We ran BEEF-vdW on AlV5(100) (space group Cmmm, No. 65) (4.3 Å film) (remark: doubtful: it includes the strain energy of another functional's geometry) and found that its surface energy is 2.43 J/m².